DFT results

Formula & Symmetry & Case & Theory & Remark & Result \\
\hline
IrCuAl₂ & P4/mmm & - & SevenNet-0 (machine-learned potential) & - & energy of formation -0.64 eV/atom \\
In₃GaSe₄ & - & two-dimensional (2D) nanosheet, uniaxial ΔL/L_0 = +2.4% along the in-plane direction orthogonal to a shortest lattice vector & HSE06@PBE & doubtful & ionization energy 6.34 eV \\
Co₅Cu₃ & Fmm2 & -1.5% biaxial strain parallel to (010) & DFT-PBE & - & density of states within about 0.2 eV of the Fermi level 0.923 states/eV per atom; spin polarisation near the Fermi level -65.42 %; largest spin moment on one atom 1.622 μB \\
LiFe₆Ge₃Si & R3m & uniaxial strain ∥ [0001]: -2.4% & DFT-PBEsol & - & density of states within about 0.4 eV of the Fermi level 0.782 states/eV per atom; spin polarisation near the Fermi level -43.33 %; largest spin moment on one atom 1.768 μB \\
ScGa₂N₃ & P3m1 & same cell size and shape as ScIn₂N₃ & PW91 & - & calculated band gap 0.92 eV \\
MnPO4 & Pnma & - & PBE+U & - & calculated gap between filled and empty bands at the mesh's k-points, which can be wider than the band gap (0 if under 0.1 eV) 0.80 eV \\
MgGeO₂ & P4mm & - & DFT (LDA) & - & volume 14.1 Å³/atom \\
InCu₃O₂ & R3̄m & +0.8% biaxial strain parallel to (0001) & DFT-PBEsol & - & density of states within about 0.2 eV of the Fermi level 0.073 states/eV per atom; energy relative to the unstrained cell 0.202 meV/atom; mean in-plane stress, positive in tension 0.398 GPa \\